{"compound": "Mn3SiBi2", "space_group": "Amm2", "method": "r2SCAN+rVV10", "ρ_calc [g/cc]": 9.21, "energy above the convex hull of competing phases [meV per atom]": 109, "cohesive energy (E_coh) [eV atom⁻¹]": 3.48, "electronic density of states at the Fermi level N(EF) [per eV per atom]": 0.53}
{"compound": "F6 Hg1 S1 Si1", "space_group": "P-1, No. 2", "system": "no spin", "method": "DFT (r2SCAN)", "volume [Å³ per atom]": 13.7}
{"compound": "CaCu3Al2Os2O12", "space_group": "Pn-3", "method": "r2SCAN+U", "K0 [GPa]": 231}
{"compound": "C3 Cr1 Mo3", "space_group": "Pmm2, No. 25", "method": "DFT (r2SCAN)", "ρ_calc [g/cc]": 8.39, "energy above the convex hull of competing phases [meV per atom]": 21, "cohesive energy (E_coh) [eV atom⁻¹]": 6.29, "electronic density of states at the Fermi level N(EF) [per eV per atom]": 0.21}
{"compound": "B1 Co2 Fe1 (110)", "space_group": "Pnma, No. 62", "method": "DFT (r2SCAN)", "surface energy σ [J m-2]": 2.51}
{"compound": "MnTeO3", "space_group": "Pnma", "system": "start: HSE06", "method": "spin-polarised G0W0@HSE06 (with r2SCAN+U's spin-orbit coupling added)", "SOC-corrected G₀W₀ bandgap (HSE06 starting point) [eV]": 4.86, "conduction-band-edge exchange splitting ΔEex (G₀W₀/HSE06 + SOC) [eV]": 0.00, "offset of the lowest unoccupied d level above the conduction band edge from HSE06-based G₀W₀ including spin-orbit coupling [eV]": 1.80}
{"compound": "Ga2 Mo4 Ti1", "space_group": "P-1, No. 2", "method": "DFT (r2SCAN)", "magnetization M [Bohr magnetons per atom]": 0.00}
{"compound": "Ga1 Se2 Zn1", "space_group": "P-3m1, No. 164", "method": "r2SCAN+rVV10", "volume [Å³ per atom]": 24.5}